Computed values

Within DFT-PBEsol, RP Sr3Zr2O7 ((001) film at 0% biaxial strain, space group Cmc21, the ideal Ruddlesden-Popper cell's axes a ≤ b, single domain at 0 K and fixed strain) (remark: not checked against measurements) is found to have an avg. static dielectric constant κ of 28.1, an out-of-plane static κ of 19.2, a static dielectric constant along a of 32.6, a b-axis static dielectric constant of 32.6 and a static relative permittivity along the c axis of 19.2.
Within DFT-r2SCAN, the tetragonal P42/nmc phase of ZrO2 with Si on 3.12% of the cation sublattice and charge-uncompensated vacancies on 1.56% of the O sublattice (fully relaxed Zr31SiO63 supercell, one special quasi-random structure) (remark: the same calculation in r2SCAN+rVV10 missed its lab check) is found to have a direction-averaged clamped-strain static permittivity of 46.6, a smallest principal component of the clamped static dielectric tensor of 20.1, a middle eigenvalue of the static dielectric tensor at fixed strain of 57.1 and a highest principal static k value at fixed strain of 62.6.
tetragonal (P42/nmc) Hf0.5Zr0.5O2 with La on 6.25% of the cation sites and Ta on 6.25% of the cation sites (clamped to the polar phase's (001) plane at -2% biaxial strain, in its own lowest orientation, one quasi-random Hf14Zr14La2Ta2O64 cell) was studied in DFT-PBEsol (remark: the same calculation in r2SCAN+rVV10 missed its lab check; functionals disagree widely), where its direction-averaged clamped-strain static permittivity equals 53.3, its static εzz at fixed strain (z along both the film normal and the fourfold axis) equals 23.6, its smallest principal component of the clamped static dielectric tensor equals 23.6, its middle eigenvalue of the static dielectric tensor at fixed strain equals 64.4 and its highest principal static k value at fixed strain equals 71.9.
Within DFT-r2SCAN, charge-compensated Zn-doped tetragonal Hf0.5Zr0.5O2 (P42/nmc) with Zn on 9.38% of cation sites and vacancies on 4.69% of O sites (fully relaxed Zr15Hf14Zn3O61 supercell, one special quasi-random structure) (remark: the same calculation in r2SCAN+rVV10 missed its lab check; the tetragonal cell is distorted, and is tetragonal only on average) is found to have a direction-averaged clamped-strain static permittivity of 26.6, a smallest principal component of the clamped static dielectric tensor of 24.1, a middle eigenvalue of the static dielectric tensor at fixed strain of 27.0 and a highest principal static k value at fixed strain of 28.6.
Within DFT-PBEsol, t-HfO2 (P42/nmc) (epitaxial constraint: polar phase (011), biaxial strain 0%, orientation chosen by lowest energy for this phase) (remark: the same calculation in r2SCAN+rVV10 missed its lab check; functionals disagree widely) is found to have a direction-averaged clamped-strain static permittivity of 111.0, a static permittivity normal to the film at fixed strain, with its fourfold axis in the film's plane of 186.2, a smallest principal component of the clamped static dielectric tensor of 17.6, a middle eigenvalue of the static dielectric tensor at fixed strain of 129.2 and a highest principal static k value at fixed strain of 186.2.
Within r2SCAN+rVV10, monoclinic (P21/c) HfO2 with Al on 6.25% and Sc on 6.25% of cation sites and compensating vacancies on 3.12% of O sites (fully relaxed Hf28Al2Sc2O62 supercell, one special quasi-random structure) is found to have a direction-averaged clamped-strain static permittivity of 17.4, a smallest principal component of the clamped static dielectric tensor of 14.8, a middle eigenvalue of the static dielectric tensor at fixed strain of 17.9 and a highest principal static k value at fixed strain of 19.4.
Within DFT-r2SCAN, monoclinic P21/c ZrO2 with Si replacing 6.25% of the cations, the Si filling neighbouring cation planes one after another, normal to the polar phase's c axis (variable-cell relaxation to zero stress, Zr30Si2O64 supercell) (remark: the monoclinic phase is strongly distorted) is found to have a direction-averaged clamped-strain static permittivity of 19.2, a smallest principal component of the clamped static dielectric tensor of 16.3, a middle eigenvalue of the static dielectric tensor at fixed strain of 19.3 and a highest principal static k value at fixed strain of 22.0.
Within DFT-PBEsol, monoclinic Hf0.5Zr0.5O2, space group P21/c, doped with aluminum (6.25% of cation sites) and containing 1.56% compensating oxygen vacancies (+2% biaxial strain relative to the polar phase's (001) plane, lowest-energy orientation for this phase, one Hf15Zr15Al2O63 SQS cell) (remark: not checked against measurements) is found to have a direction-averaged clamped-strain static permittivity of 18.9, a static permittivity normal to the film at fixed strain, with its long axis in the film's plane and its twofold axis in the film's plane of 21.3, a mean electronic dielectric constant of 4.99, a smallest principal component of the clamped static dielectric tensor of 16.1, a middle eigenvalue of the static dielectric tensor at fixed strain of 19.0 and a highest principal static k value at fixed strain of 21.5.
Ge-doped polar orthorhombic (Pca2_1) Hf0.5Zr0.5O2 with Ge on 3.12% of the cation sites and uncompensated vacancies on 1.56% of the O sites (fully relaxed Zr16Hf15GeO63 supercell, one special quasi-random structure) was studied in DFT-HSE06 (remark: not checked against measurements), where its direction-averaged clamped-strain static permittivity equals 23.1, its mean electronic dielectric constant equals 4.58, its low-frequency dielectric constant along [100], the long axis, at constant strain equals 20.9, its ε22^S (static) equals 24.2 and its ε33^S (static, polar axis c) equals 24.3.
Within DFT-PBEsol, charge-compensated La-doped tetragonal ZrO2 (P42/nmc) with La on 6.25% of cation sites and vacancies on 1.56% of O sites (0% biaxial strain relative to the polar phase's (111) plane, lowest-energy orientation for this phase, one Zr30La2O63 SQS cell) (remark: the same calculation in r2SCAN+rVV10 missed its lab check) is found to have a direction-averaged clamped-strain static permittivity of 48.3, a clamped static out-of-plane κ for a fourfold axis about 55° to the film normal of 47.2, a smallest principal component of the clamped static dielectric tensor of 22.6, a middle eigenvalue of the static dielectric tensor at fixed strain of 57.9 and a highest principal static k value at fixed strain of 64.5.
Within DFT (LDA), charge-compensated Er-doped tetragonal ZrO2 (P42/nmc) with Er on 18.8% of cation sites and vacancies on 4.69% of O sites (fully relaxed Zr26Er6O61 supercell, one special quasi-random structure) (remark: the same calculation in r2SCAN+rVV10 missed its lab check; the tetragonal cell is distorted, and is tetragonal only on average; nearer to cubic than to tetragonal) is found to have a direction-averaged clamped-strain static permittivity of 30.9, a smallest principal component of the clamped static dielectric tensor of 28.5, a middle eigenvalue of the static dielectric tensor at fixed strain of 29.8 and a highest principal static k value at fixed strain of 34.3.
tetragonal (P42/nmc) Hf0.5Zr0.5O2 with Mg on 3.12% of the cation sites and compensating vacancies on 1.56% of the O sites (clamped to the polar phase's (111) plane at +2% biaxial strain, in its own lowest orientation, one quasi-random Zr16Hf15MgO63 cell) was studied in DFT-PBEsol (remark: the same calculation in r2SCAN+rVV10 missed its lab check; the tetragonal cell is distorted, and is tetragonal only on average), where its direction-averaged clamped-strain static permittivity equals 29.4, its clamped static out-of-plane κ for a fourfold axis about 55° to the film normal equals 28.3, its smallest principal component of the clamped static dielectric tensor equals 21.5, its middle eigenvalue of the static dielectric tensor at fixed strain equals 31.4 and its highest principal static k value at fixed strain equals 35.4.
rutile TiO2 with 2 Ti replaced by Al and 2 interstitial lithium in a supercell of 8 formula units (most stable configuration found, fully relaxed cell, C2 symmetry, parent rutile axes a ≤ b, monodomain response at 0 K and fixed strain) was studied in DFT-PBEsol (remark: the same calculation in r2SCAN+rVV10 missed its lab check; undoped rutile TiO2 comes out much too soft), where its avg. static dielectric constant κ equals 38.3, its static dielectric constant along a equals 29.5, its b-axis static dielectric constant equals 30.0 and its static relative permittivity along the c axis equals 55.4.
Within DFT-r2SCAN, charge-compensated Al-doped tetragonal ZrO2 (P42/nmc) with Al on 6.25% of cation sites and vacancies on 1.56% of O sites (0% biaxial strain relative to the polar phase's (111) plane, lowest-energy orientation for this phase, one Zr30Al2O63 SQS cell) (remark: the same calculation in r2SCAN+rVV10 missed its lab check) is found to have a direction-averaged clamped-strain static permittivity of 45.6, a clamped static out-of-plane κ for a fourfold axis about 55° to the film normal of 34.1, a smallest principal component of the clamped static dielectric tensor of 18.8, a middle eigenvalue of the static dielectric tensor at fixed strain of 42.1 and a highest principal static k value at fixed strain of 75.7.
Within DFT-PBEsol, a rutile cell of 8 TiO2 formula units in which hafnium replaces 1 of the titanium atoms (single-domain (110) film, -2% epitaxial strain, C2/m phase, parent rutile axes a ≤ b, T = 0 K, fixed strain) (remark: the same calculation in r2SCAN+rVV10 missed its lab check; for one orientation of the dopants; undoped rutile TiO2 comes out much too soft) is found to have an avg. static dielectric constant κ of 113, an out-of-plane static κ of 126, a static dielectric constant along a of 111, a b-axis static dielectric constant of 111 and a static relative permittivity along the c axis of 117.
Within DFT-PBEsol, polar orthorhombic (space group No. 29) Hf0.5Zr0.5O2 co-substituted with Y (3.12% of cation sites) and Gd (3.12% of cation sites) plus compensating O-site vacancies (1.56% of O sites) (fully relaxed Hf15Zr15YGdO63 supercell, one special quasi-random structure) is found to have a direction-averaged clamped-strain static permittivity of 24.3, a low-frequency dielectric constant along [100], the long axis, at constant strain of 21.2, an ε22^S (static) of 26.0 and an ε33^S (static, polar axis c) of 25.7.